{"compound": "FeCo5Ni12", "space_group": "Cmmm", "method": "DFT (PBEsol)", "lattice constant a [Å]": 10.40, "lattice constant b [Å]": 10.48, "lattice constant c [Å]": 3.450}
{"compound": "Cd5S4Se", "space_group": "R-3m", "method": "DFT (PBEsol)", "theoretical band gap [eV]": 0.00}